compound; space group; method; remark; result
orthorhombic Dy₂OS₂; Pnma; r2SCAN; -; "m_e* (DOS) 0.62 m_0; conduction-band effective DOS at 300 K 1.2e+19 cm⁻³; gap to the next-higher conduction band 0.05 eV; hole mass 1.5 m_0; density-of-states mass m_d* for holes 1.6 m_0; effective valence band density of states (300 K) 5.3e+19 cm⁻³"
K2Mg3O4; C2/c; HSE06; -; calculated band gap 4.56 eV
tetragonal HfZr₂Ru₅Si₂; P4/mbm; r2SCAN; -; atomic volume 15.7 Å^3/atom
Sr6Sc2Al4O15; C2; r2SCAN; -; ΔE(VB1–VB2) 0.00 eV
tetragonal K₂NbO₃F; I4mm; r²SCAN shifted to the HSE06 gap; -; "RI at 589 nm (polarization ⊥ c) 1.94; refractive index for 589 nm light polarised parallel to the c-axis 1.82"
tetragonal Ir₄CuAl₅; P4/mmm; r2SCAN; -; "reflectivity for light of wavelength 450 nm 45 %; reflectivity for light of wavelength 550 nm 51 %; reflectivity for light of wavelength 633 nm 55 %; reflectivity for light of wavelength 650 nm 57 %"
hexagonal CmF₃; P6₃/mmc; r2SCAN; -; ΔH_f -4.24 eV/atom
orthorhombic MgThSe₃; Cmcm; r2SCAN; -; "energy above the convex hull 10 meV/atom; E_coh 4.86 eV/atom; theoretical density 6.68 g/cc; spin-orbit-corrected formation energy per atom -1.808 eV/atom"
tetragonal Sc₂InSb; I4̄m2; r2SCAN; -; DOS at E_F with SOC 0.46 per eV per atom
monoclinic WRhIr; P2₁/m; r2SCAN; -; elastic stiffness C46 -1.8 GPa
orthorhombic Mn₃Zn₅; Cmmm; r2SCAN; -; B_0 91 GPa
TlYIn2Br6; R3; r²SCAN+rVV10; -; ΔH_f -1.30 eV/atom
orthorhombic Zr₃InS; Cmcm; r2SCAN; -; "elastic stiffness C11 161 GPa; elastic stiffness C12 114 GPa; elastic stiffness C13 80.4 GPa; elastic stiffness C22 154 GPa; elastic stiffness C23 70.6 GPa; elastic stiffness C33 232 GPa"
YIr2In5; Immm; r2SCAN; -; electronic density of states at the Fermi level N(E_F) 0.36 per eV per atom
hexagonal V₂TeSe₃; P6̄m2; r²SCAN+rVV10; -; "3d-projected local density of states at the Fermi level per eV per vanadium atom 0.27; 5s-projected local density of states at the Fermi level per eV per tellurium atom 0.00; 5p-projected local density of states at the Fermi level per eV per tellurium atom 0.082; 4p-projected local density of states at the Fermi level per eV per selenium atom 0.012"
orthorhombic Sc₃SbTe₂; Immm; r²SCAN+rVV10; metallic, and in good metals electrons carry most of the heat; "B/G 1.84; longitudinal acoustic velocity 4.61 km/s; transverse sound velocity 2.59 km/s; v_m 2.88 km/s; Debye temperature T_D 292 K; lower limit of lattice thermal conductivity 0.63 W m⁻¹ K⁻¹"